Relaxed structures from a DFT study of interstitial H near the interface of HfO2 on GaAs(110)

They can include metastable forms and reference structures, such as a clean host or a free molecule. Learned potentials proposed many of the starting structures, and made any amorphous part.

A periodic cell (As96Ga96H9Hf78O156, charge -1), relaxed in HSE06:
435
Lattice="11.3358 12.0234 0 -11.3358 12.0234 0 -0.0142 0.5917 27.5038" pbc="T T T"
As -4.278 12.144 0.01
As 7.214 12.303 0.006
Ga -3.128 14.303 0.114
Ga 8.492 14.515 0.104
As -10.087 12.142 0.316
As 1.262 12.126 0.301
As -4.432 16.413 0.287
As 6.878 16.412 0.27
Ga -8.473 14.065 0.446
Ga 2.845 14.067 0.437
As 1.339 16.061 0.442
As 1.4 4.047 0.47
Ga -2.636 10.371 0.48
Ga 8.714 10.43 0.479
Ga -2.838 6.167 0.593
As 7.359 8.355 0.647
Ga -8.68 10.165 0.577
Ga 2.682 10.153 0.573
Ga -2.83 18.209 0.633
As 1.31 8.08 0.719
As -4.003 8.331 0.658
As 1.297 20.105 0.724
Ga 2.675 6.038 0.807
Ga 2.638 18.052 0.802
Ga -5.473 12.212 2.211
Ga 5.934 12.26 2.16
As -1.512 14.199 2.193
As -1.475 2.163 2.324
Ga 0.045 0.229 2.443
As -7.022 10.252 2.378
As 4.359 10.285 2.353
Ga 0.03 12.249 2.398
As -7.011 14.146 2.43
As 4.32 14.143 2.413
Ga -5.663 16.211 2.418
Ga 5.671 16.198 2.398
Ga 0.006 4.073 2.471
As -1.376 6.123 2.534
As 4.359 6.24 2.516
Ga -5.629 8.253 2.505
Ga 5.732 8.272 2.505
Ga -0.02 16.109 2.46
As 4.333 18.238 2.508
As -1.361 10.245 2.553
As -1.374 18.164 2.564
As -1.356 22.274 2.562
Ga -0.077 8.184 2.694
Ga -0.073 20.225 2.71
Ga -2.806 14.184 4.305
As 1.497 4.176 4.42
Ga -8.445 10.244 4.417
Ga 2.901 10.256 4.38
As -4.236 12.194 4.358
As 1.448 12.243 4.423
As 7.098 12.208 4.362
Ga 2.938 14.188 4.438
Ga 8.549 14.183 4.378
As -4.24 16.179 4.425
As 1.479 16.182 4.407
As 7.095 16.172 4.417
Ga -2.841 6.151 4.486
Ga 2.887 6.204 4.493
As -4.214 8.196 4.495
As 1.492 8.224 4.542
As 7.131 8.214 4.504
Ga -2.82 10.219 4.505
Ga 8.521 10.239 4.513
As -9.87 12.239 4.455
Ga -8.397 14.197 4.454
Ga -2.849 18.187 4.509
Ga 2.872 18.215 4.488
As 1.486 20.238 4.56
As -1.392 14.21 6.339
As -1.38 2.194 6.396
Ga 0.057 4.187 6.403
As -7.057 10.207 6.44
As 4.267 10.215 6.427
Ga -5.628 12.199 6.377
Ga 0.038 12.216 6.449
Ga 5.705 12.201 6.374
Ga 0.045 16.203 6.396
Ga 5.703 16.197 6.439
Ga 0.043 0.197 6.471
As -1.38 6.187 6.456
As 4.303 6.195 6.495
Ga -5.64 8.203 6.479
Ga 0.041 8.198 6.521
Ga 5.694 8.216 6.48
As -1.371 10.203 6.488
As -7.04 14.197 6.484
As 4.289 14.197 6.474
Ga -5.634 16.199 6.451
As -1.382 18.21 6.468
As 4.295 18.21 6.489
Ga 0.034 20.224 6.533
As -1.37 22.234 6.498
As 1.48 4.196 8.394
Ga 2.85 10.216 8.443
As -4.202 12.189 8.371
As 7.129 12.193 8.373
Ga -2.804 14.21 8.356
Ga 8.533 14.212 8.389
As 1.474 16.217 8.384
Ga -2.805 6.189 8.456
Ga 2.889 6.197 8.505
As -4.219 8.206 8.476
As 1.463 8.188 8.513
As 7.114 8.214 8.478
Ga -8.48 10.215 8.453
Ga -2.772 10.192 8.501
Ga 8.562 10.199 8.508
As -9.905 12.209 8.506
As 1.423 12.209 8.49
Ga -8.471 14.194 8.479
Ga 2.861 14.192 8.47
As -4.228 16.21 8.457
As 7.105 16.209 8.454
Ga -2.81 18.218 8.463
Ga 2.884 18.219 8.5
As 1.463 20.213 8.518
Ga -5.643 12.194 10.346
Ga 5.688 12.195 10.346
As -1.344 14.234 10.336
As -1.343 2.211 10.363
Ga 0.081 4.206 10.375
Ga -5.692 16.206 10.445
Ga 0.078 16.23 10.368
Ga 5.642 16.206 10.441
As -1.39 6.177 10.454
As 4.278 6.216 10.533
Ga 0.068 8.145 10.532
Ga -5.67 8.238 10.456
Ga 5.664 8.242 10.459
As -7.118 10.222 10.477
As -1.324 10.165 10.512
As 4.211 10.224 10.471
Ga 0.037 12.212 10.544
As -7.079 14.183 10.491
As 4.252 14.184 10.486
As -1.391 18.204 10.456
As 4.275 18.239 10.527
Ga 0.067 20.173 10.535
As -1.325 22.192 10.517
Ga -11.297 12.212 10.556
As -4.038 12.189 12.209
As 7.291 12.191 12.211
As 1.54 4.175 12.338
Ga -2.827 14.308 12.252
Ga 8.503 14.31 12.27
As 1.537 16.199 12.331
Ga -2.938 6.217 12.361
As -4.296 16.222 12.442
As 7.035 16.224 12.443
Ga -2.94 18.243 12.36
As -4.296 8.235 12.459
As 7.037 8.238 12.462
Ga -2.75 10.124 12.5
Ga 8.583 10.127 12.503
Ga -8.585 10.21 12.499
Ga 2.743 10.21 12.494
As 1.461 8.115 12.576
As 1.372 12.234 12.645
Ga -8.415 14.156 12.587
Ga 2.917 14.156 12.584
As 1.464 20.141 12.575
Ga 2.985 6.148 12.661
As -9.957 12.233 12.651
Ga 2.983 18.173 12.654
Ga -5.645 12.104 13.935
Ga 5.68 12.103 13.932
As -1.306 2.347 14.213
Ga 0.004 4.508 14.156
As -1.307 14.37 14.201
Ga 0.003 16.529 14.15
As -1.659 6.245 14.412
Ga -0.152 8.201 14.427
As -7.164 10.236 14.41
As 4.162 10.235 14.407
As -1.657 18.267 14.408
Ga -0.151 20.224 14.422
Ga -5.677 8.25 14.51
Ga 5.655 8.252 14.514
Ga -5.634 16.183 14.53
Ga 5.695 16.189 14.528
Ga -0.207 12.234 14.63
Ga 11.134 12.234 14.631
As -6.979 14.084 14.563
As 4.35 14.087 14.564
As -1.536 10.199 14.682
As -1.532 22.222 14.679
As 4.311 6.185 14.758
As 4.303 18.214 14.753
H -2.353 14.427 15.295
H 8.992 14.421 15.315
O 1.168 5.069 15.433
O 1.161 17.09 15.434
O -4.856 11.692 15.605
O 6.469 11.686 15.601
H -4.719 8.469 15.728
H 6.606 8.479 15.736
O -4.318 16.148 15.963
O 7.012 16.162 15.959
O 0.395 8.031 16.323
O 0.396 20.055 16.319
O 0.081 0.736 16.509
O 0.07 12.758 16.515
Hf -6.976 11.948 16.619
Hf 4.355 11.944 16.62
Hf -3.017 5.627 16.743
Hf -3.013 17.641 16.735
Hf 1.555 6.268 16.838
Hf 1.558 18.293 16.832
O -2.683 7.893 17.22
O -2.684 19.906 17.208
O -2.29 3.825 17.31
Hf -1.11 9.071 17.342
O -2.281 15.847 17.31
Hf -1.115 21.089 17.334
O -4.812 6.309 17.438
Hf -4.117 11.619 17.394
Hf 7.219 11.618 17.386
O -4.813 18.32 17.43
O -8.61 10.774 17.482
O 2.719 10.77 17.48
O -8.267 13.235 17.464
O -5.491 13.225 17.474
O 3.06 13.23 17.463
O 5.842 13.223 17.467
Hf -0.958 2.341 17.641
O 3.225 7.495 17.627
Hf -0.962 14.357 17.649
Hf -4.425 14.896 17.628
Hf 6.907 14.895 17.613
O 3.226 19.528 17.631
O 2.878 4.931 17.719
O -2.823 13.344 17.69
O 8.518 13.341 17.679
O 2.881 16.96 17.708
O -5.979 10.527 17.77
O 5.352 10.525 17.774
O -2.37 10.666 17.817
O 8.965 10.661 17.796
O -6.258 15.813 17.852
O 5.075 15.815 17.851
O 0.218 5.557 18.05
Hf 4.628 5.947 18.008
Hf 4.628 17.98 18.008
Hf -10.045 12.215 18.06
Hf 1.282 12.205 18.064
O 0.227 17.583 18.053
O 1.07 2.479 18.202
O 1.063 14.495 18.21
Hf -8.144 15.059 18.392
Hf 3.186 15.061 18.38
Hf -7.642 9.312 18.479
Hf 3.682 9.305 18.474
O -2.633 5.953 18.748
O 0.047 10.429 18.681
O -2.629 17.975 18.741
O 0.037 22.458 18.682
Hf -3.927 7.573 18.941
Hf -3.93 19.584 18.925
O -0.724 7.948 19.065
O -0.539 12.968 19.132
O 10.809 12.972 19.118
O -0.724 19.974 19.06
O -6.067 7.77 19.226
O 5.263 7.751 19.224
O -4.092 11.797 19.495
O 7.252 11.784 19.482
Hf -2.021 11.703 19.609
Hf 9.326 11.702 19.587
O 7.132 15.239 19.642
Hf -0.802 17.964 19.646
O -0.926 3.476 19.664
Hf -0.802 5.941 19.651
O -4.192 15.25 19.665
O -0.932 15.494 19.679
O 2.133 9.074 19.859
O -3.667 9.289 19.873
O 7.667 9.272 19.85
O 2.138 21.117 19.864
O -9.409 12.72 19.984
O 1.914 12.707 19.988
O -7.008 14.179 20.044
O 4.307 14.18 20.027
O 2.227 15.795 20.046
O -6.426 17.256 19.98
O 4.906 17.275 19.971
O 2.235 3.76 20.059
O 4.19 10.341 20.211
O -7.137 10.366 20.217
Hf 0.704 2.422 20.438
Hf 0.148 9.156 20.387
Hf 0.706 14.447 20.442
Hf 0.147 21.189 20.378
Hf 6.261 10.467 20.63
Hf -5.069 10.484 20.658
O -4.096 6.839 20.84
O -4.104 18.848 20.828
Hf -2.577 3.406 20.902
O 8.935 13.276 20.941
Hf -2.573 15.424 20.935
Hf 5.503 15.491 20.946
O 0.654 6.38 21.047
O -2.413 13.282 20.98
Hf -5.822 15.485 20.976
O 0.651 18.423 21.042
O -1.223 10.602 21.089
O -1.23 22.631 21.085
O -1.941 5.29 21.233
Hf -7.857 12.627 21.249
Hf 3.471 12.63 21.243
O -1.947 17.317 21.23
Hf 5.242 6.8 21.26
Hf 5.253 18.829 21.267
O 3.277 19.101 21.444
O 3.274 7.064 21.451
Hf 2.244 5.168 21.578
O -5.926 12.114 21.614
O 5.402 12.098 21.574
Hf 2.245 17.2 21.562
O -1.304 8.045 21.692
Hf 3.101 9.159 21.744
O -1.297 20.082 21.688
Hf 3.111 21.193 21.743
O -6.061 8.834 21.882
O 5.273 8.821 21.875
O 0.158 1.289 22.081
O 0.877 3.694 22.118
O 0.137 13.322 22.088
O 0.873 15.729 22.113
O -4.134 16.359 22.118
O 7.188 16.367 22.076
O 1.126 8.909 22.228
O -7.239 16.309 22.248
O 4.085 16.321 22.226
O 1.128 20.948 22.23
O 7.489 10.817 22.325
O -3.82 10.856 22.345
Hf -3.155 6.264 22.61
O -8.295 11.07 22.561
O 3.04 11.066 22.554
O -8.452 13.902 22.592
O 2.851 13.908 22.569
Hf -3.18 18.286 22.585
Hf -2.15 9.579 22.75
O -5.423 14.345 22.719
O 5.86 14.336 22.666
Hf -2.16 21.606 22.745
O -2.048 2.98 22.802
Hf 9.652 12.928 22.845
Hf -1.688 12.929 22.879
O -2.04 15.02 22.86
Hf 0.158 7.225 23.086
Hf 0.18 19.283 23.067
O -5.49 6.526 23.184
O -5.48 18.532 23.182
O -3.602 8.275 23.349
O -3.604 20.285 23.34
O 1.749 5.883 23.394
Hf -5.096 12.275 23.409
Hf 6.216 12.263 23.374
O 1.751 17.926 23.379
O -1.369 18.091 23.622
O -1.37 6.064 23.661
Hf 0.925 14.443 23.747
Hf 0.929 2.42 23.753
O 10.005 11.15 23.794
O -1.326 11.154 23.803
Hf -5.543 8.645 23.92
Hf 5.791 8.657 23.908
O -7.823 8.849 23.947
O 3.522 8.839 23.94
Hf 4.19 15.074 23.942
Hf 7.543 15.204 23.943
O 7.871 13.147 23.957
Hf -7.131 15.067 23.97
Hf -3.759 15.211 24.018
O -3.447 13.167 24.052
O -1.072 8.625 24.178
O -1.095 20.633 24.188
O -5.816 10.607 24.299
O 5.515 10.606 24.299
O -3.577 5.324 24.471
O -6.762 12.977 24.488
O 4.554 12.973 24.456
O -3.546 17.349 24.482
O -0.639 1.443 24.596
Hf -7.936 11.378 24.556
Hf 3.384 11.375 24.552
O -0.637 13.472 24.617
O -9.631 12.441 24.669
O 1.701 12.453 24.658
O 2.407 3.216 24.843
O 3.982 5.039 24.794
O 2.398 15.249 24.833
O 3.976 17.074 24.773
O 0.158 4.211 24.925
O 0.159 16.266 24.906
O -5.434 15.568 25.02
O 5.876 15.56 24.975
O 0.88 7.29 25.178
Hf -5.547 17.714 25.198
Hf 5.795 17.699 25.204
O 0.874 19.314 25.168
Hf 2.001 5.244 25.308
O 0.972 9.894 25.326
Hf 2.013 17.283 25.288
O 0.951 21.903 25.334
Hf -0.041 11.663 25.398
Hf -1.543 17.125 25.38
Hf -0.048 23.699 25.392
Hf -1.584 4.978 25.473
O -5.669 7.623 25.564
O 5.687 7.631 25.558
O 8.727 15.286 25.583
Hf 2.543 8.54 25.672
Hf 2.542 20.568 25.677
O -2.538 15.407 25.789
Hf -0.616 8.557 26.086
Hf -0.606 20.609 26.089
O -7.93 10.321 26.315
O 3.421 10.315 26.31
O 3.113 6.774 26.418
O 3.096 18.795 26.422
O -1.671 6.853 26.531
O -1.326 10.429 26.603
O -1.601 18.817 26.572
O -1.319 22.464 26.602
H -7.427 14.606 26.793
H 3.884 14.641 26.781
H -4.919 8.883 26.967
H 6.436 8.88 26.962
H -1.505 4.314 27.37
